polar orthorhombic HfO$_{2}$ (Pca2$_{1}$), nearest-neighbor Si$_{Hf}$–Sc$_{Hf}$ pair, charge 0, spin 1/2, about C1 symmetry, nucleus: Sc with 7 O at 2.03 to 2.57 Å, part of the defect, 2.57 Å from the atom with the most spin by HSE (remark: transition-metal guests' couplings missed their lab check; a lower, rearranged state exists; the electron may be partly the host's own) -> principal ⁴⁵Sc hyperfine value (smallest in size) 0.95 MHz, principal ⁴⁵Sc hyperfine value (middle in size) -2.01 MHz, principal ⁴⁵Sc hyperfine value (largest in size) -2.08 MHz, core-polarization part of the isotropic ⁴⁵Sc hyperfine coupling 0.23 MHz
aluminum nitride AlN, nearest-neighbor Sc$_{Al}$–Li$_{Al}$ pair, charge +1, spin 3/2, about Cs symmetry, nucleus: Sc with 4 N at 2.03 to 2.08 Å, part of the defect, 3.02 Å from the atom with the most spin by HSE (remark: transition-metal guests' couplings missed their lab check) -> principal ⁴⁵Sc hyperfine value (smallest in size) -0.49 MHz, principal ⁴⁵Sc hyperfine value (middle in size) -0.79 MHz, principal ⁴⁵Sc hyperfine value (largest in size) 2.96 MHz, core-polarization part of the isotropic ⁴⁵Sc hyperfine coupling 0.00 MHz